{"formula": "Ca₂Ge₃InIr₄", "sg": "P4̄m2, tetragonal", "xc": "MACE-MPA-0 (machine-learned potential)", "ΔE_f [eV/atom]": -0.5}
{"formula": "BaRu2Ge2", "sg": "Fddd", "xc": "PBEsol", "atomic volume [Å3/atom]": 21}
{"formula": "AlAs₄Ga₆Sb₃", "sg": "Imm2, orthorhombic", "xc": "PBEsol0", "calculated band gap E_g [eV]": 1.4}
{"formula": "S₃Sc₄", "sg": "R3̄m, rhombohedral", "xc": "rev-vdW-DF2", "electronic DOS in a window of about ±0.2 eV centered on the Fermi energy [states/eV per atom]": 0.600}
{"formula": "HfZr3Ni2Ge2Si2", "sg": "Cm", "case": "at 10 GPa", "xc": "r2SCAN+rVV10", "electronic DOS in a window of about ±0.2 eV centered on the Fermi energy [states/eV per atom]": 0.526}
{"formula": "AlAs₃Ga₂", "sg": "Cmc2₁, orthorhombic", "xc": "PBEsol", "directional harmonic mean hole mass ⟨1/m_h*⟩⁻¹ [mₑ]": 0.150}
{"formula": "As₆BiCs₃Se₁₂", "sg": "P3̄, trigonal", "xc": "HSE06", "ΔE_f [eV/atom]": -0.5}
{"formula": "CH₃Cl₃Sn", "sg": "Pnma, orthorhombic", "xc": "HSE06+D3", "calculated band gap E_g [eV]": 5.3}
{"formula": "Mn₃Se₄", "sg": "Fd3̄m, cubic", "case": "same cell size and shape as Ni₃Se₄", "xc": "SevenNet-0 (machine-learned potential)", "Voigt–Reuss–Hill shear modulus [GPa]": 25.61, "E_Hill [GPa]": 68.77, "elastic constant C11 [GPa]": 112.1, "elastic constant C12 [GPa]": 53.02, "elastic constant C44 [GPa]": 23.29, "ν (Hill average)": 0.342}
{"formula": "C₆HF₂N₃O₆", "sg": "C2, monoclinic", "case": "pressurized to 1.5 GPa", "xc": "rVV10", "remark": "doubtful", "directional harmonic mean hole mass ⟨1/m_h*⟩⁻¹ [mₑ]": 3.242}
{"formula": "AsLa₂Mg₂Sb₂", "sg": "I4/mmm, tetragonal", "xc": "r2SCAN-L", "remark": "doubtful: it includes the strain energy of another functional's geometry", "ΔE_f [eV/atom]": -0.9}
{"formula": "HgPbSSe", "sg": "P2/m, monoclinic", "case": "pressurized to 4.5 GPa", "xc": "HSE06", "calculated band gap E_g [eV]": 0.0}